Task: estimate the optB88-vdW//rev-vdW-DF2 result for CH3 adsorbed on Al/Ni-terminated NiAl(110) precovered with 3.0 Me-amd per nm² (1.64 nm² cell, Me-amd: N,N'-dimethylacetamidinate) (remark: the same calculation in rev-vdW-DF2 missed its lab check on clean surfaces; the clean surface's cell may differ in width).
Answer: ΔE$_{ads}$ relative to the clean surface (positive = weaker adsorption) 0.08 eV

Task: estimate the RPBE//rev-vdW-DF2 result for HCOOH adsorbed on a (111) iridium surface already carrying 1.9 acetylacetonate groups per square nanometer (1.61 nm² cell, acac: acetylacetonate) (remark: the same calculation in rev-vdW-DF2 missed its lab check on clean surfaces; the clean surface's cell may differ in width).
Answer: ΔE$_{ads}$ relative to the clean surface (positive = weaker adsorption) 0.11 eV

Q: What does RPBE//rev-vdW-DF2 give for Rh(cyclo[C(CH$_{2}$)CHCHCHCH])* on Rh(211) precovered by O (5.6 per nm²) (simulation cell of 1.07 nm² in the surface plane) (remark: the same calculation in rev-vdW-DF2 missed its lab check on clean surfaces; an adsorbate's ring lies on the surface, and has nearly left its metal; the search may have missed a lower arrangement of the layer; it binds differently on the clean surface)?
A: The ΔE$_{ads}$ relative to the clean surface (positive = weaker adsorption) is 0.59 eV.

Q: What does RPBE//rev-vdW-DF2 give for SiI2 adsorbed on Si-terminated Mo3Si(110) precovered with 4.4 Cl per nm² (1.35 nm² cell) (remark: the same calculation in rev-vdW-DF2 missed its lab check on clean surfaces; an adsorbed state may be short-lived)?
A: The ΔE$_{ads}$ relative to the clean surface (positive = weaker adsorption) is 0.06 eV.

Task: estimate the RPBE//rev-vdW-DF2 result for NH$_{3}$ on EtCp-precovered Ru(10$\bar{1}$5) (1.8 EtCp/nm²) (simulation cell of 1.69 nm² in the surface plane) (remark: the same calculation in rev-vdW-DF2 missed its lab check on clean surfaces; the clean surface's cell may differ in width).
Answer: ΔE$_{ads}$ relative to the clean surface (positive = weaker adsorption) 0.57 eV

Task: estimate the RPBE//rev-vdW-DF2 result for AlH(CH3)2 adsorbed on Al-terminated θ-CuAl2(001) precovered with 2.2 Me-amd per nm² (1.83 nm² cell, Me-amd: N,N'-dimethylacetamidinate) (remark: the same calculation in rev-vdW-DF2 missed its lab check on clean surfaces; the layer has a lower arrangement that the search missed; the clean surface's cell may differ in width).
Answer: ΔE$_{ads}$ relative to the clean surface (positive = weaker adsorption) 0.16 eV

Q: What does r²SCAN+rVV10//rev-vdW-DF2 give for CH$_{3}$-precovered Mo(110) (7.1 CH$_{3}$ per nm²) with adsorbed MoOCl$_{3}$ (simulation cell of 1.12 nm² in the surface plane) (remark: the same calculation in rev-vdW-DF2 missed its lab check on clean surfaces; the layer rearranges into a higher form than its reference, and a lower one may exist; an adsorbed state may be short-lived; it may split as it lands)?
A: The ΔE$_{ads}$ relative to the clean surface (positive = weaker adsorption) is 2.66 eV.

Q: What does optB88-vdW//rev-vdW-DF2 give for MoCl$_{4}$ on Si-terminated tetragonal MoSi$_{2}$(112) in the presence of preadsorbed hydrogen (7.3 × 10¹⁴ atoms/cm²) (simulation cell of 1.24 nm² in the surface plane) (remark: the same calculation in rev-vdW-DF2 missed its lab check on clean surfaces; it may split as it lands)?
A: The ΔE$_{ads}$ relative to the clean surface (positive = weaker adsorption) is 0.67 eV.

Q: What does rev-vdW-DF2 give for SiHI2 adsorbed on Si-terminated CoSi2(111) precovered with 2.7 Me-amd per nm² (1.49 nm² cell, Me-amd: N,N'-dimethylacetamidinate) (remark: this method missed its lab check on clean surfaces; the layer rearranges into a higher form than its reference, and a lower one may exist; an adsorbed state may be short-lived; the layer has a lower arrangement that the search missed; the clean surface's cell may differ in width)?
A: The ΔE$_{ads}$ relative to the clean surface (positive = weaker adsorption) is 0.23 eV.

Q: What does rev-vdW-DF2 give for Ti(CH3)2Cp2 adsorbed on Si-terminated C54-TiSi2(111) precovered with 8.8 Cl per nm² (1.82 nm² cell) (remark: this method missed its lab check on clean surfaces; the surface itself rearranges; the layer rearranges into a lower form than its reference; may include a further rebuilding of the surface; it binds differently on the clean surface)?
A: The ΔE$_{ads}$ relative to the clean surface (positive = weaker adsorption) is -0.11 eV.

Q: What does RPBE//rev-vdW-DF2 give for Sc(Me-amd)Cp2 adsorbed on Al/Sc-terminated Al3Sc(111) precovered with 2.0 Me-amd per nm² (2.03 nm² cell, Me-amd: N,N'-dimethylacetamidinate) (remark: the same calculation in rev-vdW-DF2 missed its lab check on clean surfaces; it binds differently on the clean surface)?
A: The ΔE$_{ads}$ relative to the clean surface (positive = weaker adsorption) is 0.50 eV.

Task: estimate the r²SCAN+rVV10//rev-vdW-DF2 result for Si$_{3}$H$_{8}$ adsorbed on (100)-oriented, Co/Si-terminated CoSi after prior adsorption of 3.4 CO per nm² (simulation cell of 1.17 nm² in the surface plane) (remark: the same calculation in rev-vdW-DF2 missed its lab check on clean surfaces; it may split as it lands; an adsorbate has partly split; an adsorbed state may be short-lived; the slab's lower magnetic state isn't used).
Answer: ΔE$_{ads}$ relative to the clean surface (positive = weaker adsorption) 1.18 eV

Q: What does optB88-vdW//rev-vdW-DF2 give for adsorbed Ti(CH$_{3}$)Cl$_{3}$ on the aluminum-terminated (110) surface of Al$_{3}$Ti already bearing 5.7 C$_{2}$H$_{5}$ per square nanometer (simulation cell of 1.4 nm² in the surface plane) (remark: the same calculation in rev-vdW-DF2 missed its lab check on clean surfaces; an adsorbed state may be short-lived; it binds differently on the clean surface)?
A: The ΔE$_{ads}$ relative to the clean surface (positive = weaker adsorption) is 1.73 eV.

Q: What does rev-vdW-DF2 give for H2 adsorbed on Si-terminated MnP-type RhSi(011) (axes b < a < c) precovered with 8.8 Cl per nm² (1.58 nm² cell) (remark: this method missed its lab check on clean surfaces; it binds differently on the clean surface)?
A: The ΔE$_{ads}$ relative to the clean surface (positive = weaker adsorption) is -0.09 eV.

Task: estimate the optB88-vdW//rev-vdW-DF2 result for SiCl$_{4}$ adsorbed on Ni/Si-terminated NiSi(111) precovered with 1.9 dmap per nm² (1.54 nm² cell, dmap: 1-dimethylamino-2-propoxide) (remark: the same calculation in rev-vdW-DF2 missed its lab check on clean surfaces; the layer has a lower arrangement that the search missed; the clean surface's cell may differ in width).
Answer: ΔE$_{ads}$ relative to the clean surface (positive = weaker adsorption) -0.12 eV

Task: estimate the rev-vdW-DF2 result for HI adsorbed on Al-terminated Al3Ta(110) precovered with 6.5 I per nm² (1.4 nm² cell) (remark: this method missed its lab check on clean surfaces; an adsorbed state may be short-lived; the layer has a lower arrangement that the search missed).
Answer: ΔE$_{ads}$ relative to the clean surface (positive = weaker adsorption) 0.05 eV

Task: estimate the optB88-vdW//rev-vdW-DF2 result for atomic H adsorbed on Al-terminated RuAl(100) precovered with 2.5 (EtCp) per nm² (simulation cell of 1.61 nm² in the surface plane) (remark: the same calculation in rev-vdW-DF2 missed its lab check on clean surfaces; the layer rearranges into a higher form than its reference, and a lower one may exist; the search may have missed a lower arrangement of the layer; the clean surface was searched harder than the layer; the clean surface's cell may differ in width).
Answer: ΔE$_{ads}$ relative to the clean surface (positive = weaker adsorption) 0.37 eV